crystal	system	functional	remark	Pd 3d5/2 binding energy (referenced to the Fermi level, calibrated to one measured line) [eV]	palladium 3d5/2 core-electron binding energy shift (ΔCEBE) from the same level in the substrate [eV]
bare Pd(111)	surface Pd atom (bonded to 9 Pd, and to Al of the adsorbate; level with the adsorbate-free surface's top heavy atom; one of 2 alike) beside the adsorbed product of the step AlMe3 → AlMe2* + Me*, coverage 0.95 per nm²	PBEsol ΔSCF on r²SCAN+rVV10 geometries	its lab check passed, but had no case like this; the product may have lower forms	335.34	0.26